Simulation summary

DD-PBE0 on HSE06 geometries run on B4 zinc monoxide, Ga_{Zn}-v_{Zn} pair, charge 0, spin 1/2, about C1 symmetry, nucleus: Zn with 4 O at 1.93 to 2.00 Å, 2.0 Å from the atom with the most spin finished: C_Q(⁶⁷Zn) = 17.1 MHz, integrated spin magnetization in the atom's Voronoi volume = 0.006 electrons